First-principles data

When Al8Cu3Ir (C2) is calculated with GGA-PBE, the Ir-site bond length averaged over the 10 nearest neighbours is 2.578 angstrom.